Within r²SCAN+rVV10, KSc(C₂O₄)₂·2H₂O (P6₂22, no. 180) is found to have an electron effective mass of 5.30 m0.